Computed values

| compound | case | functional | remark | result |
|---|---|---|---|---|
| amorphous indium gallium zinc oxide with an atomic ratio of In:Ga:Zn = 10:1:1 | O atom (bonded to 1 In, 1 Ga and 1 Zn at 1.82 to 2.07 Å), defect-free, quenched sample 7 | HSE06 on r²SCAN geometries | such values missed their lab check; a learned potential made the glass | ¹⁷O quadrupolar coupling constant C_Q 4.78 MHz |
| cleavage of the Si–O bond by H3PO4 in water for the Si(OSiH3)(OH)2-OSiH3 cluster model of SiO2 | 4 further explicit waters, etchant at 1 mol/L, associative path | r²SCAN-D4/SMD//B3LYP-D4 | this method missed its lab check | Δ‡G at 25 °C (greatest increase from the reactants or any preceding local minimum) 66.9 kJ/mol; decadic logarithm of the Eyring–Polanyi rate per bond in s⁻¹ at 25 °C with etchant at 1 mol dm⁻³ 1.1 |
| Mo(CO)6 adsorbed on bare AlN(10-10) | coverage 1.08 per nm², intact | r²SCAN+rVV10 | a bond of the surface opens | shortest bond from adsorbate O to surface Al 1.77 Å; shortest bond from adsorbate C to surface N 1.35 Å; largest-magnitude change in C-O bond length on adsorption (signed) 0.185 Å; largest-magnitude change in Mo-C bond length on adsorption (signed) 0.170 Å |
| Cd_Al at the fcc Al Σ9 (221)[1-10] symmetric tilt grain boundary | one Cd atom per 0.48 nm² of boundary, pulled along its normal at 0 K with the lateral lattice held, 80-site bicrystal 5.6 Å across at its narrowest with boundaries 14 Å apart, strain counted from the clean bicrystal's length, tension positive | GGA-PBEsol | not fully relaxed | σnn(ε = 24%) 5.5 GPa |
| gas-phase ion-pair formation e⁻ + Ru(CO)4(py) → Ru(CO)3(py)⁻ + CO⁺ + e⁻ | py: pyridine | B2GP-PLYP-D3(BJ)//ωB97X-D3(BJ) | not checked against measurements | thermochemical threshold Eth(0 K) 14.23 eV |
| amorphous indium gallium zinc oxide with an atomic ratio of In:Ga:Zn = 4:1:1 | O atom (neighbours Zn at 1.91 Å (which has 4 O), In at 2.06 Å (5 O), In at 2.19 Å (4 O); 3.68 Å from the defect) at an O vacancy holding one H (charge -1; as H on metal; the missing O was bonded to 3 In and 1 Zn; nearest metals In at 1.9 Å, Zn at 2.2 Å, In at 2.3 Å, In at 2.5 Å and Ga at 3.2 Å) | r²SCAN ΔSCF | not checked against measurements; a learned potential made the glass; it may ionize in a larger cell; metals trap two of the electrons, and in HSE06 such forms are almost never as stable as charge +1; without the cell's charged background, about 0.2 eV higher per unit of positive charge | O 1s BE shift vs. mean O BE of the defect-free film -0.92 eV |
| am-Ga2O3 | Ga atom (bonded to 4 O; 3.01 Å from the defect) at an O vacancy holding one H (charge +1; as H on metal; the missing O was bonded to 3 Ga; nearest metals Ga at 1.7 Å, Ga at 2.1 Å, Ga at 2.3 Å, Ga at 3.3 Å and Ga at 3.3 Å) | HSE06 on r²SCAN geometries | such values missed their lab check; a learned potential made the glass | nuclear quadrupole coupling constant C_Q of ⁷¹Ga -15.4 MHz |
| dissociation of adsorbed SiHOCH3 into adsorbed SiOCH3 and adsorbed H on the Si-terminated (021) surface of ZrSi2 (c < a < b setting) | - | RPBE//rev-vdW-DF2 | the barrier may be too low, as DFT didn't follow the whole path | activation barrier relative to the adsorbed reactant 0.03 eV |
| the reaction 5 Ti(C6H6)2(g) + 3 SiH4(g) → Ti5Si3(s) + 10 C6H6(g) + 6 H2(g) | - | RPBE//rev-vdW-DF2 | this method missed its lab check, putting depositions too far uphill | ΔE_elec of reaction -8.28 eV; ΔG at 200 °C with each gas at 1 bar -13.04 eV; ΔG at 300 °C with each gas at 1 bar -14.01 eV; ΔG at 400 °C with each gas at 1 bar -14.99 eV |
| O vacancy near the Al2O3/As-terminated In0.5Ga0.5As(001) interface | 1.8 Å into the amorphous Al2O3 from interface 1, the upper As-terminated (001) face of In0.5Ga0.5As against Al2O3, at a site bonded to 4 Al, Fermi level at the VBM of In0.5Ga0.5As, against O2 molecules | HISS | one site in one model; the carrier is trapped on other atoms nearby; not checked against measurements | E_f (q = +1) 6.78 eV |
| amorphous In-Zn-O with In:Zn = 2:1 | O atom (bonded to 4 In at 2.12 to 2.38 Å), defect-free, quenched sample 5 | HSE06 on r²SCAN geometries | such values missed their lab check; a learned potential made the glass | ¹⁷O quadrupolar coupling constant C_Q 2.79 MHz |
| lithium- and tantalum-codoped wurtzite AlN, with 4.17% and 4.17% of cation sites occupied, respectively | stress-free, one quasi-random Al44Li2Ta2N48 cell, uniform polarization reversal through the layered hexagonal structure | r²SCAN+rVV10 | - | mean anion shift relative to the cation sublattice 1.155 Å; path-averaged effective charge of an anion -2.98 e |